DFT results

NiSiS (space group Pca21)
functional: r2SCAN
theoretical energy band gap: 0.56 eV